DFT results

crystal, system, method, remark, minimum energy thermochemically required for the reaction at 0 K [eV]
gas-phase dissociative ionization e⁻ + GeH3(SMe) → GeH3⁺ + SMe + 2 e⁻, -, PBE0-D3(BJ)//ωB97X-D3(BJ), not checked against measurements, 11.10
gas-phase dissociative electron attachment e⁻ + Rh(allyl)3 → Rh(allyl)2⁻ + allyl, -, B2GP-PLYP-D3(BJ)//ωB97X-D3(BJ), not checked against measurements, 0.75
the gas-phase dissociative ionization e⁻ + ZrCl3(OMe) → ZrCl2(OMe) + Cl⁺ + 2 e⁻, -, B2GP-PLYP-D3(BJ)//ωB97X-D3(BJ), not checked against measurements, 17.93
the gas-phase dissociative ionization e⁻ + AlH2(NEtMe) → AlH(NEtMe)⁺ + H + 2 e⁻, -, PBE0-D3(BJ)//ωB97X-D3(BJ), not checked against measurements, 9.70
gas-phase ion-pair formation e⁻ + RhCp(OH2) → RhCp⁻ + H2O⁺ + e⁻, -, B2GP-PLYP-D3(BJ)//ωB97X-D3(BJ), not checked against measurements, 12.43
dissociative electron attachment to gas-phase GeH₂(SiH₃) yielding GeH(SiH₃)⁻ + H, -, ωB97M-V//ωB97X-D3(BJ), not checked against measurements, 0.96
reaction SiH₂(thf)(g) + e⁻ → SiH₂⁻(g) + THF(g), thf: tetrahydrofuran, PBE0-D3(BJ)//ωB97X-D3(BJ), not checked against measurements, -0.25
electron-induced loss of a singly charged fluorine cation from gas-phase GaF₃(CO) leaving neutral GaF₂(CO) and 2 free electrons, -, CCSD(T)//ωB97X-D3(BJ), not checked against measurements, 22.88